Calculated properties

## rhombohedral KLiHgAs (space group R3m)
r2SCAN meta-GGA results
remark: doubtful
average nearest-neighbour interatomic distance: 2.879 Å

## monoclinic SnGeSi<sub>7</sub>C<sub>3</sub> (space group Cm), -4.5% biaxial strain in the (001) plane, other dimensions held
r2SCAN meta-GGA results
average nearest-neighbour interatomic distance: 1.993 Å
minimum first-shell distance around C: 1.826 Å
longest C–neighbour distance in the first coordination sphere: 2.052 Å

## rhombohedral Sn<sub>2</sub>Hg<sub>2</sub>S<sub>3</sub>Te (space group R3m), on the lattice of Pb2Hg2S3Te
r2SCAN meta-GGA results
average nearest-neighbour interatomic distance: 2.689 Å
mean distance between the Sn site and its first-shell neighbors: 2.924 Å

## rhombohedral Y<sub>5</sub>Ti<sub>3</sub>N<sub>8</sub> (space group R-3m), +1.6% uniaxial strain along [1-100], other dimensions held
r2SCAN meta-GGA results
average nearest-neighbour interatomic distance: 2.272 Å
minimum first-shell distance around Y: 2.327 Å
longest Y–neighbour distance in the first coordination sphere: 2.443 Å